Calculated properties

SrMg2MnN4 (Pmn2_1, orthorhombic) by r²SCAN → calculated bandgap energy 0.00 eV
Li2SmSbS4 (P2/m, monoclinic) by HSE06 (remark: 4f levels left out) → calculated bandgap energy 1.91 eV